Simulation summary

1. YFe4Sn6, (001) film, about 9 Å thick (on the ordered crystal's own axes), with Si for the outermost Sn: HISS electronic density of states near the Fermi level (within about 0.2 eV) 0.312 states/eV per atom, spin polarisation of the electronic states near the Fermi level -1.10 %, largest local magnetic moment (spin contribution) 2.762 Bohr magnetons
2. Mg6InGa5 (space group C2/m), neutral Ga vacancy (site 3 of 3), 24-atom cell, μi = μi(pure element): DFT (r2SCAN) E_form 0.8 eV
3. AgSi2P3 (space group Cm): DFT (r2SCAN) unit-cell parameter a 6.674 Å, unit cell dimension b 11.32 Å, c 3.694 Å, mass per unit volume 3.669 g/cm^3, average nearest-neighbor distance 2.263 Å, average distance from Ag to its 4 nearest neighbors 2.474 Å
4. SrAgBi (space group P63mc): hybrid DFT (HSE06) theoretical E_gap 0.3 eV
5. Cs2Cd2SPo2 (space group C2/m), (010) surface, 7.1 Å film: DFT-PBEsol conduction band minimum below the vacuum level 2.9 eV
6. Zr2PdAl2 (space group P4/mbm), (100) surface plane, 19.4-Å-thick slab: DFT-PBEsol electronic density of states near the Fermi level (within about 0.2 eV) 0.607 states/eV per atom
7. Y3In3Se5S (space group Cm): DFT-PBEsol longitudinal wave velocity of the polycrystalline aggregate 3.550 km/s, vt (polycrystal) 1.946 km/s, elastic-constant Debye temperature TD 215.6 K
8. Cu2Ti3CrS8 (space group R-3m): hybrid DFT (HSE06) (remark: not the ground state) electronic density of states near the Fermi level (within about 0.4 eV) 0.181 states/eV per atom, largest local magnetic moment (spin contribution) 2.917 Bohr magnetons
9. Y4N2Br3Cl3 (space group Cm): SevenNet-l3i5+D3(BJ) (machine-learned potential) E_form -2.2 eV per atom
10. Pb3SnSe3Te (space group Amm2), Pb-site Na (next to 4 Se and 2 Te), 1/12 substitution: DFT (r2SCAN) substitutional energy -0.8 eV
11. Ru2IrO6 (space group P-3m1), (0001) surface plane, 8.2-Å-thick slab: DFT-PBEsol workfunction 5.4 eV
12. ScPdGa (space group P-62m), (10-10) surface plane, 18.9-Å-thick slab: WC electronic density of states near the Fermi level (within about 0.2 eV) 0.698 states/eV per atom